Within optB88-vdW, a sheet of silver tetrachloroaurate (AgAuCl₄) (C2/c) (2L) is found to have an ionization energy of 7.02 eV. the Ag₂InGaTe₄ (1 0 0) surface (I4̄2m) (slab thickness = 12.5 Å) was studied in WC, where its ionization energy equals 4.49 eV. A sheet of GeSSe (P2₁/c) (2L) was studied in rev-vdW-DF2, where its ionization energy equals 6.07 eV. the NaCdPS₄ (1 0 0) surface (I4̄) (slab thickness = 9.6 Å) was studied in r²SCAN, where its ionization energy equals 6.13 eV. Within r2SCAN+rVV10, the (010) surface of ZnTiO3 (Cmc21) (13.7 Å film) is found to have an ionization energy of 6.49 eV. The (110) surface of La3NOS2 (C2/m) (7.8 Å film) was studied in vdW-DF, where its ionization energy equals 3.70 eV. the ScSbO₄ (0 0 1) surface (P2₁/c) (slab thickness = 7.9 Å) was studied in GGA-PBEsol, where its ionization energy equals 6.78 eV. The (11-20) surface of Hg2Zn3SeTe4 (R3m) (8.7 Å film) was studied in HSE06, where its ionization energy equals 5.69 eV. Within r2SCAN+D3(BJ), the SrCa₂Te₃ (0 0 1) surface (Immm) (slab thickness = 6.8 Å) is found to have an ionization energy of 4.18 eV. Within HSE06, the InAl₃As₃Sb (112̄0) surface (P3m1) (slab thickness = 10.4 Å) is found to have an ionization energy of 5.39 eV. Within TASK, the Rb₂CdF₄ (0 0 1) surface (I4/mmm) (slab thickness = 6.9 Å) is found to have an ionization energy of 5.63 eV. the TiVO₄ (0 1 0) surface (P2₁/m) (slab thickness = 7.3 Å) was studied in GGA-PBEsol, where its ionization energy equals 5.19 eV.